Simulation summary

compound  space group  case  functional  remark  result
a-InGaZnO₄ (cooling rate 3 K/ps)  -  Zn atom (bonded to 5 O; 2.53 Å from the defect) at interstitial H (charge -1; as H on metal; nearest metals Ga at 1.6 Å, Zn at 1.8 Å, Zn at 2.5 Å, Ga at 2.6 Å and Zn at 2.7 Å)  r2SCAN  such values missed their lab check; a learned potential made the glass; usually not the lowest form at this charge  ⁶⁷Zn quadrupolar coupling constant C_Q 17.1 MHz; quadrupole asymmetry parameter η 0.52
uncovered (0001) face of ruthenium  -  gain peak (mostly the C-H stretch of CH3 bonded to N; the highest in wavenumber of 4 such) in the infrared difference spectrum (after less before, reacting groups only, field normal to the surface, 20 cm-1 line width) of the step Hf(NMe2)4 → Hf(NMe2)3* + NMe2*, cell area 1.0 nm²  r²SCAN+rVV10  such values missed their lab check in r2SCAN+rVV10; the product may have lower forms  harmonic frequency 3104 cm^-1
the aqueous equilibrium [Mn(H2O)6]²⁺ + C2H7NO ⇌ [Mn(C2H7NO)(H2O)4]²⁺ + 2 H2O  -  ligand, in any protonation state: ethanolamine  LC-ωPBE-D3(BJ)/SMD//B3LYP-D4 with no outer waters  the same calculation in ωB97M-V/SMD missed its lab check; the method's mean absolute error on like measurements is 8.8 log units  common logarithm of the equilibrium binding constant at 25 °C 6.0
Cl⁻ production by DEA to gas-phase NiCl₂(PH₃) with NiCl(PH₃) as the neutral fragment  -  -  CCSD(T)//ωB97X-D3(BJ)  not checked against measurements  minimum energy thermochemically required for the reaction at 0 K -0.77 eV
hydroxylated (0001) surface of wurtzite-type ZnO, bearing 5.6 bridging OH groups per square nanometre  -  reaction O-H* + InMe3 → O-InMe2* + CH4 (first ligand exchange), 1.08 nm² surface cell  rev-vdW-DF2//r²SCAN+rVV10  r2SCAN+rVV10 missed its lab check on barriers; the polar slab has an unscreened field  E_a from the adsorbed state 0.70 eV; ΔE_TS with reactants at infinite separation as reference -0.38 eV; E_b,rev referenced to the adsorbed products 1.61 eV
gas-phase dissociative ionization e⁻ + SnH2(PMe3) → SnH(PMe3) + H⁺ + 2 e⁻  -  -  PBE0-D3(BJ)//ωB97X-D3(BJ)  not checked against measurements  minimum energy thermochemically required for the reaction at 0 K 16.22 eV
an isolated pair of neutral Si and La atoms  -  lowest electronic state found, classical scattering by the repulsive part of the potential, by centre-of-mass energy  scalar-relativistic LDA  not checked against measurements  momentum-transfer cross section at 100 eV 4.47 Å²; momentum-transfer cross section at 300 eV 2.58 Å²; momentum-transfer cross section at 1000 eV 1.26 Å²; momentum-transfer cross section at 3000 eV 0.604 Å²
Fe  Im3̄m  cleavage through a sheet of Pd on Fe sites in the (110) plane, Pd areal density 4.55 nm⁻², i.e. 1 per 4 in-plane primitive cells, uncharged cell, interlayer spacing 1.97 Å at the cut  RPBE on rescaled PBEsol geometries  not checked against measurements  change in unrelaxed cleavage energy per Pd atom with respect to the pristine crystal -0.78 eV; σ_max of the rigid traction–separation curve (estimated at the PBEsol peak position) 27.2 GPa; relative shift of the maximum traction from the pure-crystal value, estimated at the opening of maximum traction in PBEsol -9.9 %
amorphous MoO3 with 4.1 OH per nm² (a model of molybdenum's native oxide)  -  reaction O-H* + MoO2Cl2 → O-MoO2Cl* + HCl at a full inhibitor layer of (dimethylamino)trimethylsilane (bound by SiMe3(NMe2) + H* → SiC3H9* + C2H7N; 2.7 per nm²), less one molecule per cell,, 1.46 nm² cell, gas at 10 Pa  transition-state theory on r²SCAN+rVV10  not checked against measurements; a structure isn't fully relaxed; from a constrained structure, not a true saddle; one patch of a glass that a learned potential made; with estimated vibrations  log10 of the site-normalized net reaction rate in s⁻¹ at 250 °C, with competing channels neglected 0.9; log10 of the site-normalized net reaction rate in s⁻¹ at 400 °C, with competing channels neglected 0.6; log10 of the site-normalized net reaction rate in s⁻¹ at 550 °C, with competing channels neglected 0.4
the reaction cyclo[CH(O)CH2CH2CHCHCH2CH2CH]* → cod* + O* on Rh(211)  -  cod: 1,5-cyclooctadiene  RPBE//rev-vdW-DF2  not checked against measurements  ΔE_rxn (species adsorbed separately) -0.93 eV
gaseous InF(OH)2  -  name: fluorodihydroxoindium  ωB97M-V//ωB97X-D3(BJ)  -  oxygen 2p content of the orbital vacated by vertical electron removal 98 %; RMS radius of the orbital vacated by vertical ionization 1.9 Å
clean MgO(100) surface  -  O atom (bonded to Mo, and to Mg of the surface; O-Mo 1.71 Å, O-surface Mg 2.18 Å) of intact adsorbed MoO2Cl2, at a coverage of 0.71/nm²  r²SCAN+rVV10  a bond of the surface opens  height h above the top non-H atom of the adsorbate-free slab 2.2 Å
rhombohedral BaTiO₃  R3m  As_{O} center  DD-RSH-CAM  a charge may not be stable; this method missed its lab check  ε(0/+) − E_v 3.36 eV; E_c − ε(0/+) 1.94 eV; ε(-/0) − E_v 3.51 eV; E_c − ε(-/0) 1.79 eV
monoclinic HfO2(010) between W(110) electrodes with 5.6 more O per nm²  -  O atom (bonded to 4 Hf at 2.06 to 2.57 Å; 4.3 Å into the monoclinic HfO2(010) from the electrode's outer plane) in a stack  LAK ΔSCF on r²SCAN geometries  atoms' shifts narrowly missed their lab check; one small model of the interface; the shift's zero is unsure by a few tenths of an eV  O 1s core-level shift with respect to the mean binding energy 3–5.5 Å from the metal in m-HfO₂(010) 0.00 eV
m-HfO₂ (011) slab in vacuum (P21/c, 8 cation layers)  -  adsorbate density 1 H₂O/37 Å² on each face  r²SCAN on r²SCAN+rVV10 geometries  the same calculation in r2SCAN+rVV10 missed its lab check  γ_surf (mean of both faces, relative to the crystal and free H2O at 0 K) 0.74 J/m^2; E_ads per H₂O on the clean slab (negative if exothermic) -2.357 eV
uncovered (110) face of molybdenum  -  band of the up-and-down vibration of H bonded to three Mo (mixed with the in-plane vibration of H bonded to three Mo; one mode per cell) at the reacting site after the step NH3 → NH2* + H* (NH3 dissociates at a bond to H), cell area 1.1 nm²  PBEsol  such values missed their lab check in r2SCAN+rVV10; the product may have lower forms  harmonic frequency 1190 cm^-1
hexagonal La₂O₃  P3̄m1  Znᵢ center  r²SCAN with HSE06 band edges  a lower state may be missing; r2SCAN misplaces the host's 4f levels; a charge may not be stable; the host's gap may be too narrow  ε(4-/3-) − E_v 5.27 eV; E_c − ε(4-/3-) 0.02 eV
gaseous TeO2F⁻  -  singlet, anion of: fluorodioxotellurium  ωB97X-D3(BJ)  -  harmonic wave number ν̃ of vibration 1 of 6 in order of increasing energy 225 cm^-1; harmonic wave number ν̃ of vibration 2 of 6 in order of increasing energy 249 cm^-1; harmonic wave number ν̃ of vibration 3 of 6 in order of increasing energy 315 cm^-1; harmonic wave number ν̃ of vibration 4 of 6 in order of increasing energy 510 cm^-1; harmonic wave number ν̃ of vibration 5 of 6 in order of increasing energy 870 cm^-1; harmonic wave number ν̃ of vibration 6 of 6 in order of increasing energy 876 cm^-1
the reaction Al(C2H5)F2* → Al(C2H5)F* + F* on Al/Ni-terminated NiAl(110)  -  -  RPBE//rev-vdW-DF2  -  activation energy from the adsorbed reactant 0.66 eV; saddle-point energy with respect to the gaseous reactant -0.31 eV
gas-phase reaction Ti(C5Me5)(OiPr)3 → Ti(C5Me5)H(OiPr)2 + Me2CO  -  -  ωB97M-V//PBE0-D3(BJ)  not checked against measurements  enthalpy of activation at 298 K (one step) 208.1 kJ mol⁻¹; single-step Gibbs free energy barrier at 298 K and 1 bar 213 kJ mol⁻¹; single-step Gibbs free energy barrier at 500 K and 1 bar 213 kJ mol⁻¹; single-step Gibbs free energy barrier at 700 K and 1 bar 213 kJ mol⁻¹
a shorted capacitor of tetragonal (P4mm) KNbO3 (001) between Ag(001) electrodes  -  17 cation planes thick, ending in NbO2, fcc Ag strained to fit the film, abrupt single-domain model, polarity named as it started, planes counted from the interface that the polarization points away from  r²SCAN+rVV10  not checked against measurements; the film lost most of its polarization as it relaxed  polar cation–anion off-centring along the film normal in cation layer 1 0.24 Å; polar cation–anion off-centring along the film normal in cation layer 2 0.14 Å; polar cation–anion off-centring along the film normal in cation layer 3 0.20 Å; polar cation–anion off-centring along the film normal in cation layer 4 0.11 Å; polar cation–anion off-centring along the film normal in cation layer 5 0.16 Å; polar cation–anion off-centring along the film normal in cation layer 6 0.09 Å
amorphous Al2O3 with 7.2 OH per nm²  -  reaction O-H* + HfI4 → O-HfI3* + HI, 1.11 nm² cell, gas at 10 Pa  transition-state theory on optB88-vdW//r²SCAN+rVV10  r2SCAN+rVV10 missed its lab check on sticking probabilities; a higher saddle may lie on the way; a lower path may exist; includes a surface proton's move; one patch of a glass that a learned potential made; other bonds change too; the slab has a lower form  Arrhenius activation energy referenced to the adsorbed state at 250 °C 0.64 eV; common logarithm of the forward reaction rate coefficient (per second, from the adsorbed state) at 250 °C 6.3
4H-SiC  -  K_{C} center, Wyckoff 2b site, 4-fold coordinated by Si, mean neighbour distance 1.88 Å  DD-RSH-CAM  a lower state may be missing  E_ZPL (electron capture, initial charge +2) 1.73 eV; lattice reorganization energy λ (e⁻ capture, initial q = +2) 0.21 eV; mean phonon energy E_ph for capture of an electron by the +2 charge state 85 meV; lower bound to the Huang-Rhys S factor for electron capture at a centre in charge state +2 2.5; classical barrier height E_b for radiationless electron capture at defect charge +2 2.75 eV; peak photon energy emitted if electron capture by the +2 charge state is radiative 1.52 eV
isolated neutral Ca–Pt atom pair  -  for the lowest state found, signed by the polarity of the platinum end  scalar-relativistic r²SCAN  -  dipole moment with the atoms 0.7 Å apart -2.67 D; dipole moment with the atoms 0.8 Å apart -1.60 D; dipole moment with the atoms 0.9 Å apart -2.08 D; dipole moment with the atoms 1 Å apart -3.03 D; dipole moment with the atoms 1.1 Å apart -4.03 D; dipole moment with the atoms 1.2 Å apart -4.86 D
a-InGaZnO (In:Ga:Zn = 2:1:2) with one O atom replaced by N  -  charge -1, as a nitride ion, with N bonded to Zn at 1.87 Å, Ga at 1.94 Å, In at 2.12 Å, In at 2.21 Å  r2SCAN  a learned potential made the glass  highest local vibrational mode frequency of the defect (harmonic, frozen host) 703 cm^-1; Bader charge of that N -1.55 e
hexagonal close-packed Ti  -  vacancy-assisted diffusion of substitutional tin on titanium sites, path: the lowest for long-range travel within one plane  r2SCAN  a rival form or path lies close; the same calculation in PBEsol missed its lab check  lowest principal value of the migration dipole tensor, P_saddle − ⟨P_ground⟩ with the ground state averaged over its orientations (positive when it dilates the lattice) -6.0 eV; second-largest eigenvalue of the migration dipole tensor P_sad − ⟨P_gs⟩, ground state averaged over its orientations, positive sign for dilation -0.4 eV; largest principal value of the saddle-point elastic dipole tensor relative to the orientationally averaged ground-state dipole tensor (positive for lattice expansion) 5.3 eV
sinoite (Si₂N₂O)  -  V_{O}-N_{O} pair, charge +2, spin 1/2, about Cs symmetry, nucleus: N with 3 Si at 1.71 to 1.73 Å, 2.67 Å from the atom with the most spin, mean of 2 alike  r²SCAN on HSE06 geometries  -  ¹⁴N quadrupole coupling constant e²qQ/h -1.76 MHz; N↑ − N↓ in the atom's Voronoi cell 0.063 electrons
Re₂C  P6₃/mmc  single-crystalline, (0001) top surface, I ∥ [112̄0], specularity parameter p = 0 at all surfaces  r²SCAN + a Boltzmann size-effect model  not checked against measurements; its bulk resistivity comes from a calculation that missed its lab check  film resistivity ρ at t = 5 nm, T = 295 K 26.5 uOhm cm; film resistivity ρ at t = 10 nm, T = 295 K 18.8 uOhm cm; film resistivity ρ at t = 20 nm, T = 295 K 14.8 uOhm cm
methylated amorphous SiO2 (a model of SiOCH), with 2.8 Si-CH3 and 1.4 OH per nm²  -  reaction O-H* + Ru(cymene)(chd) → O-Ru(cymene)(chd·H)* (Ru(cymene)(chd) = (1,3-cyclohexadiene)(p-cymene)ruthenium), 1.45 nm² cell  HSE06-D3(BJ)//r²SCAN+rVV10  r2SCAN+rVV10 missed its lab check on barriers; a lower path may exist; one patch of a glass that a learned potential made; the slab may have a lower form  activation barrier relative to the adsorbed state 1.03 eV; ΔE‡ relative to the separated reactants 0.00 eV
InMe3 adsorbed on bare Al(111)  -  coverage 0.91 per nm², intact  r²SCAN+rVV10  at best metastable, as a reacted form is lower in r2SCAN+rVV10  substrate deformation energy E_def,sub 0.00 eV; adsorbate deformation energy 0.32 eV; interaction energy between the deformed adsorbate and the deformed surface -1.08 eV; dispersion component of the adsorption energy from the nonlocal correlation functional -0.36 eV
Si3Ge (P-4m2) with Te on 2.08% of the Si sites (7.5×10²⁰ cm⁻³)  -  ordered alloy, periodic array of neutral dopants, site beside 2 Si and 2 Ge, at the undoped r2SCAN lattice, site symmetry mm2, no spin-orbit coupling  HSE06 on r²SCAN geometries  this method missed its lab check; another form is close in energy, and other methods may prefer it; the sampled k-points may miss some valleys  Drude effective mass of the pure host with as many conduction electrons on a homogeneous positive background 0.434 m0; Drude plasma frequency of the pristine host with the same electron concentration and a uniform compensating background 2.19 eV
H₂O* → OH* + H* on the Si-terminated TaSi₂(101̄2) surface  -  -  rev-vdW-DF2  not checked against measurements  ΔE_rxn (species adsorbed separately) -1.04 eV